Computed values

compound  symmetry  case  functional  bulk modulus [GPa]
EuCoRh₄P₂  Immm  -  PET-OMat-S (machine-learned potential)  164
MgHgSn₂As₄  I4̄  -  GAM  39
CsMg₃CdP₃  Pmm2  -  PET-OMat-S (machine-learned potential)  28
LiTaO2  P63/mmc  -  vdW-DF-C09  178
Mg₂NaAlSe₄  I4̄2m  on the lattice of Mg2AgAlSe4  GGA-PBEsol  53
CsHgAlCl₆  P312  -  PET-OMat-S (machine-learned potential)  16
Fe₄Co₃Ni  I4/mmm  -  MACE-MPA-0 (machine-learned potential)  196
CoNi₃Cu₄  P4̄m2  -  GGA-PBEsol  198
VRuCu₂  P4/mmm  -  PET-OMat-S (machine-learned potential)  198
BiTlSeTe  P-6m2  -  BEEF-vdW  29
La₃Au₃Sb₂AsH₃  R3  -  GGA-PBEsol  83
TiVNb₂S₈  P3̄m1  -  rVV10  46